{"compound": "O vacancy close to the Al0.25Ga0.75N(0001)/Al2O3 interface", "system": "Al2O3/Al0.25Ga0.75N interface #2 (N-polar, (000-1)), 1.1 Å on the amorphous Al2O3 side, bonded to 3 Al", "method": "DFT-HSE06", "remark": "one site in one model", "integrated spin density in charge state +2 [μ_B]": 0.00, "shortest Al···Al separation across the vacancy, charge state +2 [Å]": 3.91}
{"compound": "Si vacancy near the interface of SiO2 on 4H-SiC(11-20)", "system": "on the 4H-SiC side, 6.8 Å from interface 2, site with 4 C nearest neighbors", "method": "DFT-HSE06", "remark": "one site in one model", "integrated spin density in charge state -1 [μ_B]": 3, "shortest C···C separation across the vacancy, charge state -1 [Å]": 3.32, "Hirshfeld spin on the main spin-bearing atom, C, q = -1 [μ_B]": 0.49}
{"compound": "an O vacancy near the interface of SiO2 on Si0.75Ge0.25(001) strained to Si", "system": "0.7 Å into the amorphous SiO2 from interface 2, at a site bonded to 2 Si", "method": "DFT-HSE06", "remark": "one site in one model", "integrated spin density in charge state 0 [μ_B]": 0.00, "shortest Si···Si separation across the vacancy, charge state 0 [Å]": 2.59}
{"compound": "O vacancy near the interface of monoclinic HfO2(001) on amorphous SiO2", "system": "4.8 Å from interface 1 in a-SiO2, coordinated by 2 Si", "method": "DFT-HSE06", "remark": "one site in one model", "integrated spin density in charge state +1 [μ_B]": 1, "shortest Si···Si separation across the vacancy, charge state +1 [Å]": 3.08, "Hirshfeld spin on the main spin-bearing atom, Si, q = +1 [μ_B]": 0.35}
{"compound": "interstitial Ni inside the layer in free-standing monolayer 1T-SnS2", "method": "DFT-HSE06", "remark": "the same atoms are lower as another defect; may be a broken-symmetry spin state; such sites, shapes and spins missed their lab check", "overall spin moment when the charge is +2 [μ_B]": 0.0}
{"compound": "O vacancy with added 2 Cl near the interface of amorphous SiO2 on amorphous InGaZnO4 (model 2)", "system": "distance from interface 1 into the amorphous InGaZnO4: 1.2 Å", "method": "DFT-HSE06", "remark": "one site in one model", "integrated spin density in charge state +1 [μ_B]": 1, "Hirshfeld spin on the main spin-bearing atom, O, q = +1 [μ_B]": 0.58}
{"compound": "V_O with 2 added H near the a-Al2O3/a-InGaZnO4 interface", "system": "distance from interface 1 into the amorphous Al2O3: 1.2 Å", "method": "DFT-HSE06", "remark": "one site in one model; the passivant doesn't stay bonded at the defect; its depth differs with its charge", "integrated spin density in charge state +2 [μ_B]": 0.00}
{"compound": "V_O with added S near the a-HfO2/a-In2O3 interface", "system": "distance from interface 1 into the amorphous In2O3: 0.6 Å", "method": "DFT-HSE06", "remark": "one site in one model", "integrated spin density in charge state +3 [μ_B]": 1, "S–O bond length, the shortest bond of the S atom, in charge state +3 [Å]": 1.575, "partial charge of the sulfur atom from intrinsic atomic orbitals, charge state +3 [e]": 0.54, "Hirshfeld spin on the main spin-bearing atom, S, q = +3 [μ_B]": 0.41}
{"compound": "a Si dangling bond (backed by two Ge and one Si) with added NH2 near the interface of HfO2/SiO2 on Si0.75Ge0.25(001) strained to Si", "system": "0.6 Å into the Si0.75Ge0.25 from interface 4, the lower (001) face of Si0.75Ge0.25 against SiO2", "method": "DFT-HSE06", "remark": "one site in one model; the passivant also bonds to other atoms", "integrated spin density in charge state 0 [μ_B]": 0.00}
{"compound": "regular Si-Si bond with added H and Cl near the interface of SiO2 on Si(001) (model 2)", "system": "at a depth of 1.9 Å in the Si from interface 1", "method": "DFT-HSE06", "remark": "one site in one model", "integrated spin density in charge state +1 [μ_B]": 1, "Hirshfeld spin on the main spin-bearing atom, Si, q = +1 [μ_B]": 0.38}
{"compound": "one F atom on free-standing monolayer 1H-MoS2 with O in place of one S of the upper face", "system": "where it lands from above", "method": "HSE06-D3(BJ) on r2SCAN+rVV10 geometries", "total spin magnetic moment [μ_B]": 1, "calculated occupied–unoccupied gap at the Brillouin-zone centre (81-atom periodic sheet) [eV]": 1.42}
{"compound": "I on N's site in free-standing monolayer h-BN", "method": "DFT-HSE06", "remark": "such sites, shapes and spins missed their lab check", "overall spin moment when the charge is 0 [μ_B]": 0.0, "d_min(I–B) in charge state 0 [Å]": 2.23, "q_Bader(I), charge state 0 [e]": -0.39, "overall spin moment when the charge is -1 [μ_B]": 1, "d_min(I–B) in charge state -1 [Å]": 2.36, "q_Bader(I), charge state -1 [e]": -0.54}
{"compound": "V_Ge near the fully strained Si0.5Ge0.5/Si(001) heterointerface", "system": "2.1 Å into Si0.5Ge0.5 from interface 1, local environment 2 Ge + 2 Si", "method": "DFT-HSE06", "remark": "one site in one model", "integrated spin density in charge state 0 [μ_B]": 0.00, "shortest Si···Si separation across the vacancy, charge state 0 [Å]": 2.82}
{"compound": "atomic bromine (one atom) on a pristine freestanding monolayer h-BN nanosheet", "system": "at the penetration transition state", "method": "HSE06-D3(BJ) on r2SCAN+rVV10 geometries", "remark": "bonds of the sheet break open", "total spin magnetic moment [μ_B]": 1, "calculated occupied–unoccupied gap at the Brillouin-zone centre (72-atom periodic sheet) [eV]": 2.43}
{"compound": "H_i near the interfaces of the HfO2/SiO2/Si(110) stack", "system": "2.3 Å into the amorphous HfO2 from interface 3, the second interface of SiO2 with HfO2, bonded to 1 O at charge +1, bonded to 3 Hf at charge -1", "method": "DFT-HSE06", "remark": "one site in one model; its depth differs with its charge", "integrated spin density in charge state +1 [μ_B]": 0.00, "H–O bond length, the shortest bond of the H atom, in charge state +1 [Å]": 0.973, "partial charge of the hydrogen atom from intrinsic atomic orbitals, charge state +1 [e]": 0.39}
{"compound": "N_O-H complex near the amorphous Al2O3/bixbyite In2O3(001) interface", "system": "2.5 Å inside the bixbyite In2O3 layer, measured from interface 1", "method": "DFT-HSE06", "remark": "one site in one model; the passivant doesn't stay bonded at the defect; its depth differs with its charge", "integrated spin density in charge state +1 [μ_B]": 1, "Hirshfeld spin on the main spin-bearing atom, N, q = +1 [μ_B]": 0.75}
{"compound": "Cr on Mo's site beside a vacancy of S in free-standing monolayer 2H-MoS2", "method": "DFT-HSE06", "remark": "may be a broken-symmetry spin state; such sites, shapes and spins missed their lab check", "overall spin moment when the charge is +1 [μ_B]": 1, "overall spin moment when the charge is -1 [μ_B]": 1}
{"compound": "Mo-substitutional Ru in freestanding ML 2H-MoTe2", "method": "DFT-HSE06", "remark": "may be a broken-symmetry spin state; such sites, shapes and spins missed their lab check", "overall spin moment when the charge is -1 [μ_B]": 1}
{"compound": "single Ni atom adsorbed on suspended single-layer black phosphorus", "method": "DFT-HSE06", "remark": "such sites, shapes and spins missed their lab check", "overall spin moment when the charge is +1 [μ_B]": 1, "d_min(Ni–P) in charge state +1 [Å]": 2.24, "h_Ni above the outer atomic plane (q = +1) [Å]": 1.09, "q_Bader(Ni), charge state +1 [e]": 0.44, "overall spin moment when the charge is 0 [μ_B]": 0.0, "d_min(Ni–P) in charge state 0 [Å]": 2.10}
{"compound": "interstitial O in the Si4O5N2/Si(001) interface region", "system": "0.8 Å into the Si from interface 2, bonded to 2 Si at charge 0", "method": "DFT-HSE06", "remark": "one site in one model", "integrated spin density in charge state 0 [μ_B]": 0.00, "O–Si bond length, the shortest bond of the O atom, in charge state 0 [Å]": 1.601, "partial charge of the oxygen atom from intrinsic atomic orbitals, charge state 0 [e]": -0.90}
{"compound": "substitutional Zn on an Hf site near the amorphous HfO2/amorphous InGaZn4O7 interface", "system": "4.7 Å from interface 1 in a-HfO2, coordinated by 7 O", "method": "DFT-HSE06", "remark": "one site in one model; its depth differs with its charge", "integrated spin density in charge state -2 [μ_B]": 0.00, "Zn–O bond length, the shortest bond of the Zn atom, in charge state -2 [Å]": 2.071, "partial charge of the zinc atom from intrinsic atomic orbitals, charge state -2 [e]": 1.53}
{"compound": "Ti on Ga's site with added H near the interface of amorphous HfO2 on amorphous InGa3Zn2O8", "system": "3.0 Å into the amorphous InGa3Zn2O8 from interface 1", "method": "DFT-HSE06", "remark": "one site in one model", "integrated spin density in charge state +2 [μ_B]": 0.00}
{"compound": "a Si dangling bond (backed by two Si and one O) near the interface of Al2O3 on Si(001)", "system": "0.6 Å into the Si from interface 1, the upper (001) face of Si against Al2O3", "method": "DFT-HSE06", "remark": "one site in one model", "integrated spin density in charge state 0 [μ_B]": 1, "Si–O bond length, the shortest bond of the Si atom, in charge state 0 [Å]": 1.661, "partial charge of the silicon atom from intrinsic atomic orbitals, charge state 0 [e]": 0.54, "Hirshfeld spin on the main spin-bearing atom, Si, q = 0 [μ_B]": 0.53}
{"compound": "V_O with added N near the a-Al2O3/a-In3GaZn2O8 interface", "system": "distance from interface 2 into the amorphous Al2O3: 0.4 Å", "method": "DFT-HSE06", "remark": "one site in one model", "integrated spin density in charge state +1 [μ_B]": 0.00, "N–O bond length, the shortest bond of the N atom, in charge state +1 [Å]": 1.482, "partial charge of the nitrogen atom from intrinsic atomic orbitals, charge state +1 [e]": -0.68}